DFT results

With DFT-r2SCAN, we obtain for a N substitutional on O (NO) (next to 4 Sr) in strontium ruthenium oxide (Sr2Ru2O7) (I4_1/amd, No. 141) (1 in every 28 substituted) (remark: doubtful) a net spin moment of the cell of 25 μB. With SCAN+rVV10, we obtain for a Na substitutional on Ca (NaCa) (site 2 of 2) in calcium bismuth oxide (CaBiO3) (R3, No. 146) (dopant: Na, 25%) a net spin moment of the cell of 1 μB and a largest spin moment on one atom of 0.173 μB. With DFT-PBEsol, we obtain for an As substitutional on Te (AsTe) (next to 1 Bi and 5 Sb) in a sheet of BiSb3Se4Te2 (1 in every 4 substituted) (remark: doubtful: the moment doesn't fit the electron count, so bands are partly filled on this k-mesh) a net spin moment of the cell of 0.775 μB and a largest spin moment on one atom of 0.084 μB. With PBEsol+D3(BJ), we obtain for a neutral vacancy on the Sb sublattice (VSb) (8-fold site) in rubidium magnesium antimonide (RbMg4Sb3) (P4/mmm, No. 123) (32-atom host supercell) (remark: doubtful: the moment doesn't fit the electron count, so bands are partly filled on this k-mesh) a net spin moment of the cell of 0.860 μB and a largest spin moment on one atom of 0.031 μB. With r²SCAN0, we obtain for an As substitutional on S (AsS) in tin(IV) sulfide (SnS2) (I4_1/amd, No. 141) (1 in every 16 substituted) (remark: doubtful) a net spin moment of the cell of 1 μB. Calculations on Ge substituting for As in SrZrAs2O8 (C2/m) (1 in 6) with r²SCAN+D3(BJ) yield a net spin moment of the cell of 1 μB and a largest spin moment on one atom of 0.723 μB. With DFT-r2SCAN, we obtain for Ti substituting for Fe in FeSO4F (C2/c) (1 in 4) (remark: not the ground state) a net spin moment of the cell of 14 μB and a largest spin moment on one atom of 3.998 μB. With DFT-r2SCAN, we obtain for a Fe substitutional on Mo (FeMo) (site 1 of 3) in WMo3SSe7 (Pm, No. 6) (1 in every 12 substituted) a net spin moment of the cell of 2 μB and a largest spin moment on one atom of 1.930 μB. With r²SCAN+rVV10, we obtain for a Cr substitutional on B (CrB) in chalcopyrite CuBSe2 (1 in every 10 substituted) a net spin moment of the cell of 3 μB and a largest spin moment on one atom of 3.149 μB. Calculations on a Cu substitutional on Zn (CuZn) in Sc4Co3Zn intermetallic (P4/mmm, No. 123) (1 in every 4 substituted) with r²SCAN+rVV10 (remark: doubtful) yield a net spin moment of the cell of 3.115 μB. With mBEEF, we obtain for a Sr substitutional on vanadium (Sr_{V}) in tetragonal lanthanum vanadate (1 in every 6 substituted) a net spin moment of the cell of 3 μB and a largest spin moment on one atom of 0.777 μB. With DFT-r2SCAN, we obtain for a neutral He interstitial in BaMnWO6 (P312) (27-atom cell) a net spin moment of the cell of 9 μB and a largest spin moment on one atom of 2.646 μB. Calculations on a F substitutional on O (FO) (4-fold site) in yttrium zirconate (Y2Zr2O7) (C2/m, No. 12) (1 in every 21 substituted) with DFT-r2SCAN yield a net spin moment of the cell of 1 μB and a largest spin moment on one atom of 0.182 μB. Calculations on Sb substituting for Se (14-fold site) in La4N2Se3 (C2/c) (1 in 12) with DFT-PBEsol yield a net spin moment of the cell of 1 μB and a largest spin moment on one atom of 0.380 μB. With DFT-r2SCAN, we obtain for a Re substitutional on In (ReIn) in 3R-copper indium oxide (1 in every 7 substituted) (remark: doubtful: the moment doesn't fit the electron count, so bands are partly filled on this k-mesh) a net spin moment of the cell of 2.889 μB and a largest spin moment on one atom of 1.747 μB. Calculations on Se substituting for O (site 3 of 3) in Ba2LaRuO6 (P-1) (1 in 24) with DFT-r2SCAN (remark: not the ground state; doubtful: two programs disagree under PBEsol) yield a net spin moment of the cell of 12 μB. Calculations on a neutral Cl vacancy (site 1 of 2) in Na2SrSnCl6 (R3) (30-atom cell) with DFT-PBEsol yield a net spin moment of the cell of 1 μB and a largest spin moment on one atom of 0.280 μB. With DFT-r2SCAN, we obtain for a neutral vacancy on the K sublattice (VK) (8-fold site) in K2NaBP2 (C2/m, No. 12) (36-atom host supercell) (remark: doubtful) a net spin moment of the cell of 0.276 μB and a largest spin moment on one atom of 0.018 μB. Calculations on neutral Cu in an interstitial position (Cu_{i}) in Ba2SrB2O6 (C2/m, No. 12) (33-atom host supercell) with r²SCAN+rVV10 yield a net spin moment of the cell of 1 μB and a largest spin moment on one atom of 0.046 μB. Calculations on In substituting for Cd (site 5 of 6) in MgCd6Se3Te4 (R3m) (1 in 18) with WC (remark: doubtful: the moment doesn't fit the electron count, so bands are partly filled on this k-mesh) yield a net spin moment of the cell of 0.556 μB and a largest spin moment on one atom of 0.146 μB. Calculations on a neutral Tl-on-Sn antisite defect (TlSn) in thallium tin trichloride (TlSnCl3) (R-3, No. 148) (30-atom host supercell) with DFT-r2SCAN yield a net spin moment of the cell of 1 μB and a largest spin moment on one atom of 0.291 μB. With PBEsol+SOC, we obtain for a N substitutional on O (NO) (site 1 of 2) in barium strontium oxide (Ba2SrO3) (Fddd, No. 70) (1 in every 12 substituted) a net spin moment of the cell of 0.999 μB and a largest orbital moment on one atom, in size of 0.029 μB. With DFT-PBEsol, we obtain for a F substitutional on O (FO) (next to 1 Ti) in barium zirconium titanium oxide (Ba3ZrTi2O9) (Amm2, No. 38) (1 in every 18 substituted) (remark: doubtful) a net spin moment of the cell of 0.305 μB and a largest spin moment on one atom of 0.102 μB. With DFT-PBEsol, we obtain for neutral interstitial Cl (Cl_{i}) in cesium rubidium potassium chloride (CsRbK2Cl4) (P2/m, No. 10) (32-atom host supercell) a net spin moment of the cell of 1 μB and a largest spin moment on one atom of 0.444 μB. With DFT-PBEsol, we obtain for a neutral vacancy on the N sublattice (VN) in K3CoN6O12 (Fm-3, No. 202) (44-atom host supercell) a net spin moment of the cell of 1 μB and a largest spin moment on one atom of 0.329 μB. Calculations on neutral interstitial K (K_{i}) in potassium gallium chromium oxide (KGaCr2O8) (C2/m, No. 12) (36-atom host supercell) with DFT-r2SCAN yield a net spin moment of the cell of 1 μB. With DFT-PBEsol, we obtain for a vanadium substitutional on Mg in chalcopyrite magnesium germanium phosphide (1 in every 8 substituted) a net spin moment of the cell of 3 μB and a largest spin moment on one atom of 2.010 μB. With DFT-PBEsol, we obtain for Re substituting for Mn in K2MnCl4Br2 (I4/mmm) (1 in 4) a net spin moment of the cell of 12 μB and a largest spin moment on one atom of 2.830 μB. With DFT-PBEsol, we obtain for a Cr substitutional on Ge (CrGe) (site 1 of 2) in SnGe2Si3N8 (Pm, No. 6) (1 in every 4 substituted) a net spin moment of the cell of 2 μB and a largest spin moment on one atom of 1.766 μB. Calculations on Cu substituting for Mn in MnRh2S4 (I41/amd) (1 in 4) with PBEsol+U yield a net spin moment of the cell of 4 μB and a largest spin moment on one atom of 4.167 μB. Calculations on a Co substitutional on Ni (CoNi) in Mg5Ni intermetallic (P-62m, No. 189) (1 in every 6 substituted) with HSE12 (remark: doubtful) yield a net spin moment of the cell of 2.034 μB. Calculations on neutral F in an interstitial position (F_{i}) in sodium orthothioborate (Na3BS3) (C2/c, No. 15) (28-atom host supercell) with HLE16 (remark: doubtful: the moment doesn't fit the electron count, so bands are partly filled on this k-mesh) yield a net spin moment of the cell of 0.791 μB and a largest spin moment on one atom of 0.236 μB.